Simulation summary

## BaAc4NiS4 [Pmmn], (001) face, spin polarization neglected
r²SCAN results
surface energy γ: 0.34 J/m²

## Zr2RuPd2 [I4/mmm], (112) face
r²SCAN results
surface energy γ: 1.87 J/m²